We ran transition-state theory on rev-vdW-DF2//r2SCAN+rVV10 on the reaction BH2* → BH* + H* (decomposition of an adsorbed fragment; the group's H moves to a surface Si atom that is three or more bonds from its site, and its B atom bonds to a surface Si atom that is two bonds from its site) at the two atoms of one dimer (Si-BH2 and Si-H) on otherwise clean Si0.5Ge0.5(001)-(2×1) coherently strained to Si (−2.0% strain) (in-plane supercell area 2.36 nm²) (remark: r2SCAN+rVV10 missed its lab check on barriers; a state with two lone dangling bonds may have a lower, spin-polarized form; one random arrangement of the alloy; the surface rearranged as it relaxed) and found that its log10 of k in 1/s for the activated step at a temperature of 400 °C is -1.1, its log10 of k in 1/s for the activated step at a temperature of 600 °C is 2.3, its log10 of k in 1/s for the activated step at a temperature of 800 °C is 4.5 and its log10 of k in 1/s for the activated step at a temperature of 1000 °C is 6.0.
When the reaction GeH3SiH3(g) → GeH3* + SiH3* (dissociative adsorption) at two neighbouring rebonded atoms at a step's foot (bare Si and bare Si) on 2×1-reconstructed Si(001) with rebonded SB steps, otherwise H-terminated (in-plane supercell area 4.73 nm²) is calculated with transition-state theory on rev-vdW-DF2//r2SCAN+rVV10 (remark: r2SCAN+rVV10 missed its lab check on barriers), the log10 k (s⁻¹) for barrier crossing from the adsorbed state, 800 °C is 11.2 and the log10 k (s⁻¹) for barrier crossing from the adsorbed state, 1000 °C is 11.3.
When the reaction N-HfCl3* + NH3 + NH3 → N-HfCl2(NH2)* + NH3·HCl (co-reactant's ligand exchange; following N-H* + HfCl4 → N-HfCl3* + HCl; the grafted Hf is bonded to one N and three NH2 of the surface) on β-Si3N4(0001) with mixed NH2 (6.0 per nm²) and NH (6.0 per nm²) termination (in-plane supercell area 1.50 nm²) is calculated with transition-state theory on HSE06-D3(BJ)//r2SCAN+rVV10 (remark: r2SCAN+rVV10 missed its lab check on barriers; the products lie above the transition state), the log10 k (s⁻¹) for barrier crossing from the adsorbed state, 100 °C is 1.5, the log10 k (s⁻¹) for barrier crossing from the adsorbed state, 200 °C is 3.4, the log10 k (s⁻¹) for barrier crossing from the adsorbed state, 300 °C is 4.6 and the log10 k (s⁻¹) for barrier crossing from the adsorbed state, 400 °C is 5.4.
We ran transition-state theory on HSE06-D3(BJ)//r2SCAN+rVV10 on the reaction O-H* + MgCp2 → O-Mg(C5H5)* + CpH (first ligand exchange) on hydroxylated α-Al2O3 substrate, (0001) face, bridging OH site density 15.3 nm⁻² (in-plane supercell area 1.37 nm²) (remark: r2SCAN+rVV10 missed its lab check on barriers; a higher saddle may lie on the way) and found that its log10 k (s⁻¹) for barrier crossing from the adsorbed state, 100 °C is -0.4, its log10 k (s⁻¹) for barrier crossing from the adsorbed state, 200 °C is 2.3, its log10 k (s⁻¹) for barrier crossing from the adsorbed state, 300 °C is 4.1 and its log10 k (s⁻¹) for barrier crossing from the adsorbed state, 400 °C is 5.4.
When the ligand transfer F* + AlCl(CH3)2 → Cl* + AlF(CH3)2, which hands Cl to a top Al atom (originally bonded to 5 F) on amorphous form of AlF3 (1.39 nm² slab cell) is calculated with transition-state theory on HSE06-D3(BJ)//r2SCAN+rVV10 (remark: r2SCAN+rVV10 missed its lab check on barriers; a higher saddle may lie on the way; a lower path may exist; one site of one small amorphous model; the barrier may be largely the molecule's release from another site; the products lie above the transition state), the log10 k (k in s⁻¹) at 150 °C, starting from the adsorbed state is 0.4, the log10 k (k in s⁻¹) at 250 °C, starting from the adsorbed state is 2.7 and the log10 k (k in s⁻¹) at 350 °C, starting from the adsorbed state is 4.4.
We ran transition-state theory on r2SCAN+rVV10 on the reaction O-SiMe3* + MoO2Cl2 → O-MoO2Cl* + SiMe3Cl (inhibitor's displacement; following O-H* + SiMe3(NMe2) → O-SiMe3* + HNMe2; the grafted Si is bonded to one O of the surface) on hydroxylated α-cristobalite SiO2(101) with 4.9 single silanols per nm² (in-plane supercell area 1.63 nm²) (remark: not checked against measurements) and found that its log10 k (s⁻¹) for barrier crossing from the adsorbed state, 300 °C is -6.6 and its log10 k (s⁻¹) for barrier crossing from the adsorbed state, 400 °C is -4.0.
We ran transition-state theory on RPBE//r2SCAN+rVV10 on the reaction Cl* + H* → HCl(g) (recombinative desorption) at neighbouring atoms of two dimers in one row (Ge-Cl and Ge-H) on otherwise clean Ge(001)-2×1 with an in-plane strain of +1.5% (in-plane supercell area 2.64 nm²) (remark: r2SCAN+rVV10 missed its lab check on barriers; the products lie above the transition state) and found that its log10 of k in 1/s for the activated step at a temperature of 300 °C is 2.4, its log10 of k in 1/s for the activated step at a temperature of 400 °C is 4.0 and its log10 of k in 1/s for the activated step at a temperature of 500 °C is 5.1.
When the etch step *RuO3 + *Cl → RuO3Cl(g) (the Ru is an adatom, and takes Cl from the terrace) on Ru(0001) with 6.0×10¹⁴ Cl/cm² on its terrace (1.01 nm² slab cell) is calculated with transition-state theory on RPBE//r2SCAN+rVV10 (remark: not checked against measurements; a higher saddle may lie on the way; the products lie above the transition state; the saddle may be that of another motion), the log10 of the rate constant of the barrier-crossing step at 25 °C, with k in s⁻¹ is 1.6, the log10 of the rate constant of the barrier-crossing step at 250 °C, with k in s⁻¹ is 6.5 and the log10 of the rate constant of the barrier-crossing step at 600 °C, with k in s⁻¹ is 9.1.